DFT results

Compound, Space group, System, Method, Electron work function [eV]
(010) orthorhombic Ca2AlSi surface, "Amm2, #38", film 6.6 angstroms in thickness, r²SCAN+D3(BJ)-ATM, 3.41
(111) cubic Sc6In2O surface, "Fm-3m, #225", film 10.3 angstroms in thickness, r²SCAN+D3(BJ), 3.90